layered hexagonal AlN alloyed with Mg and Si (8.33% and 8.33% of the cation sublattice, respectively), flat layers imposed, ε_xx = ε_yy = -1% referred to the wurtzite phase's (0001) plane, one SQS realization, Al₄₀Mg₄Si₄N₄₈ by r2SCAN+rVV10 → volume per cation site 18.36 Å³, ratio of lattice constants c/a 1.454, (σ_xx + σ_yy)/2 with z along the plane normal, tensile positive -40.2 GPa
wz-ZnO alloyed with S at an anion fraction of 8.33%, no applied stress, Zn₄₈O₄₄S₄ supercell, polarization reversed uniformly by way of the layered hexagonal phase by r2SCAN+rVV10 → transition-state cell volume normalized per cation site 23.62 Å³, axial ratio c/a of the saddle-point configuration 1.335, theoretical E_g (at the transition state) 1.43 eV
Ba/W co-substituted Pca2₁ HfO₂ (Ba on 6.25% of cation sites, W on 6.25% of cation sites), zero stress, one Hf₂₈Ba₂W₂O₆₄ SQS supercell, coherent switching, oxygen moving across the cation planes, Pbcm pathway by r2SCAN+rVV10 → transition-state cell volume normalized per cation site 33.48 Å³, theoretical E_g (at the transition state) 2.60 eV
tetragonal (P42/nmc) ZrO2 with Eu on 6.25% of the cation sites and compensating vacancies on 1.56% of the O sites, stress-free, one quasi-random Zr30Eu2O63 cell by r2SCAN+rVV10 → volume per cation site 33.85 Å³
polar orthorhombic (Pca21) HfO2 with Mg on 6.25% of the cation sites and W on 6.25% of the cation sites, stress-free, one quasi-random Hf28Mg2W2O64 cell, uniform polarization reversal through the tetragonal structure by r2SCAN+rVV10 (remark: the tetragonal structure is distorted) → transition-state cell volume normalized per cation site 33.09 Å³, theoretical E_g (at the transition state) 3.06 eV
wurtzite ZnO with Na on 25% of the cation sites and Al on 25% of the cation sites, stress-free, one quasi-random Zn24Na12Al12O48 cell, lowest unconstrained path found for polarization reversal in 48 formula units by r2SCAN+rVV10 → transition-state cell volume normalized per cation site 24.22 Å³, axial ratio c/a of the saddle-point configuration 1.545, theoretical E_g (at the transition state) 1.27 eV
La-doped polar orthorhombic ZrO₂ (Pca2₁) with La on 6.25% of cation sites and charge-compensating vacancies on 1.56% of O sites, film orientation (111), -3% biaxial strain, single quasi-random Zr₃₀La₂O₆₃ supercell, lowest unconstrained path located for switching 32 formula units by r2SCAN+rVV10 → transition-state cell volume normalized per cation site 33.50 Å³, theoretical E_g (at the transition state) 3.46 eV
polar orthorhombic (Pca21) HfO2 with Gd on 12.5% of the cation sites, Si on 6.25% of the cation sites and compensating vacancies on 3.12% of the O sites, stress-free, one quasi-random Hf26Gd4Si2O62 cell, uniform polarization reversal with oxygen crossing the cation planes, through Pbcm by r2SCAN+rVV10 (remark: the polar phase is strongly distorted; 4f levels left out) → transition-state cell volume normalized per cation site 33.52 Å³, theoretical E_g (at the transition state) 4.09 eV
HfO₂:N,H in the polar Pca21 orthorhombic phase, 1.56% N and 1.56% H anion-site substitution, supercell of Hf₃₂O₆₂NH, σ_ij = 0 for all components by r2SCAN+rVV10 → volume per cation site 33.12 Å³, avg. polar displacement of anions vs. ideal fluorite lattice sites 0.285 Å
Sr-doped polar orthorhombic HfO₂ (Pca2₁) with Sr on 6.25% of cation sites and charge-compensating vacancies on 3.12% of O sites, film orientation (001), -2% biaxial strain, single quasi-random Hf₃₀Sr₂O₆₂ supercell, lowest unconstrained path located for switching 32 formula units by r2SCAN+rVV10 → transition-state cell volume normalized per cation site 32.72 Å³, theoretical E_g (at the transition state) 4.14 eV
orthorhombic antipolar HfO₂ (space group No. 61, Pbca) containing uncompensated oxygen vacancies on 3.12% of the O sublattice, epitaxially constrained to the polar phase's -2% biaxially strained (001) plane, in its own most stable orientation, Hf₃₂O₆₂ cell by r2SCAN+rVV10 → volume per cation site 32.87 Å³, (σ_xx + σ_yy)/2 with z along the plane normal, tensile positive 1.2 GPa
Y-doped polar orthorhombic HfO₂ (Pca2₁) with Y on 6.25% of cation sites and charge-compensating vacancies on 1.56% of O sites, +3% biaxially strained (001) film, disorder represented by a single Hf₃₀Y₂O₆₃ SQS, concerted polarization flip via Pbcm as the oxygens pass between cations from one side of their plane to the other by r2SCAN+rVV10 → transition-state cell volume normalized per cation site 33.67 Å³, theoretical E_g (at the transition state) 3.39 eV